DFT results

With r2SCAN+rVV10, we obtain for the chlorine interstitial in Cu3AsTe4 (I-42m, No. 121) (remark: with the framework broken) an interstitial chlorine binding energy of -0.34 eV.